Calculated properties

r2SCAN meta-GGA gives the (010) face of Al2Cu6Ga4Ta (space group Immm) (remark: on the TaGa4 side of (010), N next to Ta, H to Ga and Ta) a barrier to splitting gaseous NH3 in r2SCAN of 0.07 eV, a barrier to splitting adsorbed NH3 in r2SCAN of 1.22 eV, a transition-state energy for splitting NH3 in r2SCAN of 0.07 eV and an energy of NH3's fragments side by side in r2SCAN of -0.76 eV.
r2SCAN meta-GGA predicts that the (01-14) face of C4HfN2Ti5 (space group P3m1) (remark: on the first side of (01−14), with the saddle 0.23 eV below the gas) has a barrier to splitting gaseous NH3 in r2SCAN of 0.00 eV.
r2SCAN meta-GGA predicts that the (10-1) face of GaLu4Te3 (space group P2/c) (remark: on (10−1), with the saddle 0.25 eV below the gas) has a barrier to splitting gaseous NH3 in r2SCAN of 0.00 eV.
r2SCAN meta-GGA predicts that the (001) face of CNScTi (space group P4/mmm) (remark: on the ScN side of (001), N next to Sc, H to N and Sc) has a barrier to splitting gaseous NH3 in r2SCAN of 0.12 eV, a barrier to splitting adsorbed NH3 in r2SCAN of 0.64 eV and a transition-state energy for splitting NH3 in r2SCAN of 0.12 eV.